Y4N3 (space group R-3m) was studied in PBEsol, where its enthalpy of formation equals -1.60 eV atom⁻¹.
A neutral vacancy on the Se sublattice (V_Se) (site 2 of 3) in Pb7S4Se3 (space group Cm) (simulation box of 42 atoms) was studied in r²SCAN, where its average displacement of first-nearest-neighbor atoms away from the defect site equals -0.114 Å and its greatest distance moved by any host atom equals 0.120 Å.
Within optPBE-vdW, BaHBr2 (space group P2/m) is found to have a shear modulus (VRH average) of 9.15 GPa, a Young's modulus E in the Hill approximation of 24.57 GPa, a VRH Poisson's ratio of 0.342, a vL (polycrystal) of 3.018 km s⁻¹, a polycrystalline shear wave velocity of 1.479 km s⁻¹ and a Debye temperature (elastic) of 159.9 K.
In experiments on Ag2CdGeS4 (orthorhombic), the band gap is 2.32 eV. Within HSE12, Ag2CdGeS4 (space group I-42m) is found to have a calculated Eg of 2.02 eV.
Within PBEsol, a Si atom occupying an Al lattice site (Si_Al) (site 2 of 2) in Ga2Al2BAs5 (space group R3m) (1 out of 8) (remark: doubtful) is found to have a ΔE_sub of 1.37 eV.
A substitutional I impurity (I_Te) in tellurium (space group Pm-3m) (1 out of 64) was studied in rMS-RPBEl, where its near-Fermi-level density of states (DOS, window half-width ≈ 0.4 eV) equals 0.588 states/eV per atom.
Ge substituting for Ga (10-fold site) in Sc3Cu2Ga3 (space group Cmcm) (1 in 18) was studied in MACE-MPA-0 (machine-learned potential), where its ΔE_sub equals -0.24 eV.
Within optB88-vdW, an Ir atom occupying a Sn lattice site (Ir_Sn) (6-fold site) in tritin tetroxide (space group P21/c) (1 out of 12) is found to have a M_tot per cell of 1 Bohr magnetons and a maximum atom-resolved spin moment of 0.593 Bohr magnetons.
The (10-10) surface of Y3PtGa3Sn2 (space group P-62m) (18.8 Å film) was studied in PBEsol, where its near-Fermi-level density of states (DOS, window half-width ≈ 0.2 eV) equals 0.402 states/eV per atom.
Within r2SCAN+D3(BJ)-ATM, neutral Ga on the P site (Ga_P) (site 3 of 3) in In3Ga2P5 (space group C2) (relative to the pure elements, supercell of 30 atoms) is found to have an energy of formation of 2.74 eV.
Within r²SCAN, a (001)-oriented Y2RhAl4Ge2 surface (space group I4/mmm) (9.8 Å thick layer) (remark: doubtful) is found to have a vacuum work function of 2.55 eV.
Within HISS, a (110)-oriented Heusler ScPd2In surface (space group Fm-3m) (9.2 Å thick layer) (remark: doubtful: it includes the strain energy of another functional's geometry) is found to have a surface energy γ of 1.27 J m⁻².
Within HISS, the (100) surface of TiCu2 (space group Cmcm) (3.9 Å film) (remark: doubtful: it includes the strain energy of another functional's geometry) is found to have a surface energy γ of 1.97 J m⁻².
A two-dimensional crystal of CrPS3Te (space group C2/m) (layer number N = 1) was studied in mTASK, where its effective mass of electrons equals 1.05 m₀.
a (10-10)-oriented YSc2Al6 surface (space group P6/mmm) (20.1 Å thick layer) was studied in HSE06 (remark: doubtful: it includes the strain energy of another functional's geometry), where its surface energy γ equals 1.31 J m⁻².
Within r²SCAN, a neutral vacancy on the Zn sublattice (V_Zn) in IrRh6Zn (space group P4/mmm) (simulation box of 32 atoms) is found to have a near-Fermi-level density of states (DOS, window half-width ≈ 0.4 eV) of 1.071 states/eV per atom.
Within PET-OMAD-S (machine-learned potential), MgHfPt2Sb2 (space group I-42d) is found to have a shear modulus (VRH average) of 44.55 GPa, a Young's modulus E in the Hill approximation of 117.5 GPa, an elastic stiffness coefficient c11 of 152.8 GPa, an elastic stiffness coefficient c12 of 86.65 GPa, an elastic stiffness coefficient c13 of 84.53 GPa and an elastic stiffness coefficient c33 of 151.9 GPa.
Within PBEsol, the (100) surface of Sc2Zn (space group Pnma) (12.3 Å film) is found to have a near-Fermi-level density of states (DOS, window half-width ≈ 0.2 eV) of 0.954 states/eV per atom.
Within PBEsol+DMFT, Ti2VCN2 (space group I4mm) is found to have a long-time d-shell moment in the paramagnet (maximum over sites) of 0.912 Bohr magnetons and a largest instantaneous d-shell magnetic moment of 1.975 Bohr magnetons.
Within HSE06, neutral Nb on the Ti site (Nb_Ti) (site 2 of 3) in NbTi5C6 (space group P2/m) (relative to the pure elements, supercell of 24 atoms) (remark: doubtful: it includes the strain energy of another functional's geometry) is found to have an energy of formation of 0.51 eV.
The (001) surface of CsC2N5 (space group C2/c) (9.0 Å film) was studied in PBEsol, where its calculated Eg equals 4.28 eV.
Within r²SCAN, a (100)-oriented Cd2SeTe surface (space group P4/nmm) (8.3 Å thick layer) is found to have an ionization potential (IP) of 5.07 eV.
A neutral vacancy on the Cu sublattice (V_Cu) (site 2 of 2) in TiCu3S4 (space group I-42m) (relative to the pure elements, supercell of 32 atoms) was studied in PET-OMat-S (machine-learned potential), where its energy of formation equals 1.35 eV.
Within r²SCAN, a (110)-oriented Cs2KIrF6 surface (space group Fm-3m) (12.8 Å thick layer) is found to have an ionization potential (IP) of 4.09 eV.
A sheet of Hf3ZrTiSe10 (space group Cm) (2 layers) was studied in LDA, where its ionization potential (IP) equals 5.60 eV.
Within r2SCAN+SOC, the (110) surface of PtAgCu2 (space group P4/mmm) (7.9 Å film) is found to have a vacuum work function of 4.79 eV.
Ti substituting for Sc in ScZrCoGe2 (space group C2/m) (16.7% Ti) was studied in LDA, where its near-Fermi-level density of states (DOS, window half-width ≈ 0.4 eV) equals 0.647 states/eV per atom.
A neutral Ga vacancy (site 2 of 2) in CrGa2AlO6 (space group R3) (40-atom cell, from the pure elements) was studied in MS0 (remark: doubtful: it includes the strain energy of another functional's geometry), where its energy of formation equals 6.00 eV.
Within r²SCAN, a (110)-oriented Sc2CoAs surface (space group Amm2) (7.8 Å thick layer) is found to have a surface energy γ of 1.23 J m⁻².
Within rMS-RPBEl, K2CdSbH (space group P21/m) is found to have an effective mass of electrons of 0.26 m₀.
Within HSE06, a Pb atom occupying a Sb lattice site (Pb_Sb) in Sr2PtNSb (space group P4/mmm) (1 out of 6) is found to have a ΔE_sub of 1.12 eV.
Within PBEsol, a (100) film of Pd2In3 (about 11 Å thick, with Sn for the outermost In) is found to have a vacuum work function of 4.55 eV.